## Ca2Cu3Zn (P63/mmc)
DFT (r2SCAN) results
density of states within about 0.4 eV of the Fermi level: 0.520 states/eV per atom

## hexagonal Au2YMg (#194), point defect Li_{Mg}, 1-in-8 replacement
DFT (PBEsol) results
density of states within about 0.4 eV of the Fermi level: 0.538 states/eV per atom

## tetragonal Zr4MgN5 (#87), point defect H_{N} (next to 2 Mg and 4 Zr), 1-in-15 replacement
DFT (PBEsol) results
density of states within about 0.4 eV of the Fermi level: 0.250 states/eV per atom

## tetragonal AlPd2ScSr (#119), neutral point defect O_{i}, 25 atoms/cell
DFT (r2SCAN) results
density of states within about 0.4 eV of the Fermi level: 0.592 states/eV per atom